Computed values

Formula	Space group	Case	Functional	Remark	Result
monoclinic AlNbO4 (001)	-	-	DFT-r2SCAN	-	ionization potential 7.15 eV
YAuO2	P63/mmc	-	DFT-r2SCAN	-	volume per atom 16.5 Å3/atom
KBa14Bi6In6IO42	R-3	-	r2SCANh	-	density 7.34 g/cm³
Hf2Hg2N (01-13)	P-3m1	-	DFT-r2SCAN	-	WF 3.84 eV
Ho2ScHfRe6Os2	P3m1	-	DFT-r2SCAN	-	formation energy per atom -0.36 eV/atom
YBi22MoAs8Te24	Cm	-	r2SCAN+rVV10	the magnetic order is undecided	maximum local moment m_max 2.03 μB; J_s 0.02 T; energy of the lowest non-ferromagnetic order relative to the ferromagnetic state 1 meV per magnetic atom
Sc11Te16	P2/m	-	r2SCAN+rVV10	-	elongation of the equilibrium crystal habit 1.07; Wulff shape flatness 1.05; Wulff area fraction of the main facet family 32 %; weighted surface energy of the Wulff shape 0.64 J/m^2; formation energy of a 5 nm nanoparticle -1.290 eV/atom; sphericity of the Wulff shape 0.92
Ca2MgRh2	Immm	neutral Ca vacancy	DFT-r2SCAN	-	total magnetic moment difference (cell with one vacancy minus perfect cell) 0.00 μB
Ba4Ru6O19	I23	-	SCAN	-	volume per atom 14.3 Å3/atom
Ac3SiS2	Pmma	-	DFT-r2SCAN	-	volume per atom 30.7 Å3/atom
ThTa4S8	P63/mmc	-	DFT-r2SCAN	-	formation energy per atom -1.48 eV/atom
Li2In3GaAs2Te2Se2	P-4m2	-	r2SCAN+rVV10	-	volume per atom 27.6 Å3/atom